Simulation summary

[LAK on r²SCAN geometries] amorphous In-Ga oxide (In:Ga = 2:1), Ga atom (neighbours O at 1.89, 1.89, 1.94, 2.04 and 2.04 Å; nearest metal Ga at 3.08 Å; 3.77 Å from the defect) at interstitial H (charge +1; as a hydroxyl; nearest metals In at 2.6 Å, In at 2.8 Å, In at 2.8 Å, Ga at 3.3 Å and In at 3.6 Å) (remark: such values missed their lab check; a learned potential made the glass): quadrupole coupling C_Q of ⁷¹Ga = 20.3 MHz, field-gradient asymmetry η = 0.66
[LAK on r²SCAN geometries] In-Ga-Zn oxide (amorphous, 1:4:1 metal atomic ratio), Ga atom (bonded to 6 O; 3.02 Å from the defect) at interstitial H (charge +1; as a hydroxyl; nearest metals Ga at 2.3 Å, Ga at 2.4 Å, Ga at 2.7 Å, Ga at 3.0 Å and Ga at 3.0 Å) (remark: such values missed their lab check; a learned potential made the glass): quadrupole coupling C_Q of ⁷¹Ga = -25.4 MHz
[HSE06 on r²SCAN geometries] amorphous In-Ga-Zn oxide (In:Ga:Zn = 1:2:1), Ga atom (bonded to 4 O; 3.07 Å from the defect) at an O vacancy (charge 0; the missing O was bonded to 1 In, 1 Ga and 1 Zn; nearest metals Ga at 1.7 Å, Zn at 1.7 Å, In at 2.9 Å, Ga at 3.1 Å and Ga at 3.2 Å) (remark: such values missed their lab check; a learned potential made the glass; includes a lasting rearrangement of the glass; the sign means little, as η is near 1): quadrupole coupling C_Q of ⁷¹Ga = 13.5 MHz
[HSE06 on r²SCAN geometries] a-In-Ga-O (cation ratio In:Ga = 1:5), Ga atom (bonded to 4 O; 3.60 Å from the defect) at interstitial H (charge -1; as H on metal; nearest metals Ga at 1.5 Å, In at 2.3 Å, Ga at 2.3 Å, Ga at 3.5 Å and Ga at 3.5 Å) (remark: such values missed their lab check; a learned potential made the glass; usually not the lowest form at this charge; includes a lasting rearrangement of the glass): quadrupole coupling C_Q of ⁷¹Ga = 27.3 MHz
[r2SCAN meta-GGA] amorphous In-Ga oxide (In:Ga = 1:2), Ga atom (bonded to 4 O; to 5 O without the defect; 2.19 Å from the defect) at an O vacancy holding one H (charge +1; as H on metal; the missing O was bonded to 3 Ga; nearest metals Ga at 1.7 Å, Ga at 1.9 Å, Ga at 2.2 Å, In at 3.2 Å and Ga at 3.7 Å) (remark: such values missed their lab check; a learned potential made the glass; includes a lasting rearrangement of the glass): quadrupole coupling C_Q of ⁷¹Ga = -17.0 MHz, field-gradient asymmetry η = 0.54
[r2SCAN meta-GGA] amorphous-phase Ga2O3, Ga atom (bonded to 4 O; 3.62 Å from the defect) at an O vacancy (charge 0; the missing O was bonded to 3 Ga; nearest metals Ga at 1.4 Å, Ga at 1.7 Å, Ga at 2.3 Å, Ga at 3.0 Å and Ga at 3.6 Å) (remark: such values missed their lab check; a learned potential made the glass): quadrupole coupling C_Q of ⁷¹Ga = -20.8 MHz, field-gradient asymmetry η = 0.76
[LAK on r²SCAN geometries] In-Ga-Zn oxide (amorphous, 3:2:1 metal atomic ratio), Ga atom (bonded to 4 O at 1.82 to 1.86 Å), quenched, defect-free, sample ID 7 (remark: such values missed their lab check; a learned potential made the glass; the sign means little, as η is near 1): quadrupole coupling C_Q of ⁷¹Ga = 7.9 MHz
[LAK on r²SCAN geometries] In-Ga-Zn oxide (amorphous, 2:3:1 metal atomic ratio), Ga atom (bonded to 4 O; 3.28 Å from the defect) at interstitial H (charge +1; as a hydroxyl; nearest metals Ga at 2.5 Å, In at 2.6 Å, Zn at 2.7 Å, In at 2.8 Å and Ga at 2.8 Å) (remark: such values missed their lab check; a learned potential made the glass): quadrupole coupling C_Q of ⁷¹Ga = -15.6 MHz
[LAK on r²SCAN geometries] In-Ga-Zn oxide (amorphous, 1:1:4 metal atomic ratio), Ga atom (bonded to 4 O; 2.83 Å from the defect) at interstitial H (charge +1; as a hydroxyl; nearest metals Zn at 2.4 Å, Ga at 2.4 Å, Zn at 2.6 Å, In at 2.7 Å and Ga at 2.8 Å) (remark: such values missed their lab check; a learned potential made the glass; includes a lasting rearrangement of the glass): quadrupole coupling C_Q of ⁷¹Ga = 16.8 MHz
[LAK on r²SCAN geometries] In-Ga-Zn oxide (amorphous, 2:1:2 metal atomic ratio), Ga atom (bonded to 4 O; 3.57 Å from the defect) at an O vacancy with one H 3.5 Å away (charge -1; as H on metal; the missing O was bonded to 1 In, 1 Ga and 1 Zn; the metals nearest to the vacant site are Zn at 1.7 Å, In at 1.9 Å, In at 2.4 Å, Zn at 3.3 Å and In at 3.4 Å) (remark: such values missed their lab check; a learned potential made the glass; it may ionize in a larger cell; metals trap two of the electrons, and in HSE06 such forms are almost never as stable as charge +1): quadrupole coupling C_Q of ⁷¹Ga = -6.3 MHz
[r2SCAN meta-GGA] a-Ga-Zn-O (cation ratio Ga:Zn = 1:2), Ga atom (bonded to 4 O; 3.98 Å from the defect) at interstitial H (charge -1; as H on metal; nearest metals Zn at 1.6 Å, Zn at 1.7 Å, Zn at 2.9 Å, Zn at 3.1 Å and Ga at 3.2 Å) (remark: such values missed their lab check; a learned potential made the glass; usually not the lowest form at this charge): quadrupole coupling C_Q of ⁷¹Ga = 26.2 MHz, field-gradient asymmetry η = 0.37
[HSE06 on r²SCAN geometries] a-In-Ga-O (cation ratio In:Ga = 3:1), Ga atom (bonded to 6 O; 3.49 Å from the defect) at an O vacancy (charge 0; the missing O was bonded to 4 In; nearest metals In at 1.7 Å, In at 2.3 Å, In at 2.6 Å, In at 2.7 Å and Ga at 2.9 Å) (remark: such values missed their lab check; a learned potential made the glass; it may ionize in a larger cell): quadrupole coupling C_Q of ⁷¹Ga = 21.1 MHz
[LAK on r²SCAN geometries] amorphous-phase InGaZnO4, Ga atom (bonded to 4 O; 3.92 Å from the defect) at an O vacancy with one H 4.0 Å away (charge -1; as H on metal; the missing O was bonded to 1 In, 1 Ga and 1 Zn; the metals nearest to the vacant site are Ga at 1.4 Å, In at 1.7 Å, Zn at 2.2 Å, Zn at 3.3 Å and In at 3.5 Å) (remark: such values missed their lab check; a learned potential made the glass; metals trap two of the electrons, and in HSE06 such forms are almost never as stable as charge +1): quadrupole coupling C_Q of ⁷¹Ga = 22.0 MHz
[LAK on r²SCAN geometries] a-Ga-Zn-O (cation ratio Ga:Zn = 1:1), Ga atom (bonded to 4 O at 1.82 to 1.86 Å), quenched, defect-free, sample ID 4 (remark: such values missed their lab check; a learned potential made the glass; the sign means little, as η is near 1): quadrupole coupling C_Q of ⁷¹Ga = 9.9 MHz
[LAK on r²SCAN geometries] a-In-Ga-O (cation ratio In:Ga = 1:1), Ga atom (neighbours O at 1.85, 1.91 and 1.93 Å; H at 1.57 Å; nearest metal Ga at 3.00 Å; 1.57 Å from the defect) at an O vacancy holding one H (charge +1; as H on metal; the missing O was bonded to 1 In and 2 Ga; nearest metals Ga at 1.9 Å, In at 2.3 Å, Ga at 2.8 Å, In at 3.5 Å and In at 3.6 Å) (remark: such values missed their lab check; a learned potential made the glass): quadrupole coupling C_Q of ⁷¹Ga = -27.6 MHz, field-gradient asymmetry η = 0.25
[r²SCAN with semicore states] a-Ga-Zn-O (cation ratio Ga:Zn = 2:1), Ga atom (bonded to 4 O at 1.81 to 1.88 Å), quenched, defect-free, sample ID 7 (remark: such values missed their lab check; a learned potential made the glass): quadrupole coupling C_Q of ⁷¹Ga = 8.6 MHz
[r²SCAN with semicore states] a-Ga-Zn-O (cation ratio Ga:Zn = 1:5), Ga atom (bonded to 4 O at 1.81 to 1.91 Å), quenched, defect-free, sample ID 3 (remark: such values missed their lab check; a learned potential made the glass): quadrupole coupling C_Q of ⁷¹Ga = 24.3 MHz
[r²SCAN with semicore states] a-Ga-Zn-O (cation ratio Ga:Zn = 5:1), Ga atom (bonded to 5 O at 1.86 to 2.13 Å) (the higher in coupling of 2 such), quenched, defect-free, sample ID 8 (remark: such values missed their lab check; a learned potential made the glass): quadrupole coupling C_Q of ⁷¹Ga = -15.3 MHz
[r2SCAN meta-GGA] In-Ga-Zn oxide (amorphous, 1:3:6 metal atomic ratio), Ga atom (bonded to 4 O; 2.89 Å from the defect) at interstitial H (charge -1; as H on metal; nearest metals Zn at 1.6 Å, Zn at 1.9 Å, Zn at 2.7 Å, Ga at 2.9 Å and Zn at 3.3 Å) (remark: such values missed their lab check; a learned potential made the glass; usually not the lowest form at this charge; includes a lasting rearrangement of the glass): quadrupole coupling C_Q of ⁷¹Ga = 16.6 MHz, field-gradient asymmetry η = 0.43
[LAK on r²SCAN geometries] In-Ga-Zn oxide (amorphous, 1:3:2 metal atomic ratio), Ga atom (bonded to 4 O; 3.77 Å from the defect) at an O vacancy (charge 0; the missing O was bonded to 1 Ga and 3 Zn; nearest metals Zn at 1.2 Å, Ga at 1.4 Å, Zn at 3.0 Å, Zn at 3.2 Å and Ga at 3.2 Å) (remark: such values missed their lab check; a learned potential made the glass; includes a lasting rearrangement of the glass): quadrupole coupling C_Q of ⁷¹Ga = -17.2 MHz
[HSE06 on r²SCAN geometries] In-Ga-Zn oxide (amorphous, 3:1:2 metal atomic ratio), Ga atom (bonded to 4 O; to 5 O without the defect; 2.70 Å from the defect) at an O vacancy with one H 2.8 Å away (charge -1; as H on metal; the missing O was bonded to 1 In, 1 Ga and 2 Zn; the metals nearest to the vacant site are Ga at 1.5 Å, In at 1.8 Å, Zn at 2.7 Å, Zn at 2.9 Å and Zn at 3.0 Å) (remark: such values missed their lab check; a learned potential made the glass; it may ionize in a larger cell; metals trap two of the electrons, and in HSE06 such forms are almost never as stable as charge +1): quadrupole coupling C_Q of ⁷¹Ga = 21.3 MHz